First-principles data

Task: estimate the r²SCAN result for the (010) surface of Sr2N2F (space group C2/c) (6.3 Å film).
Answer: surface energy 0.79 J/m2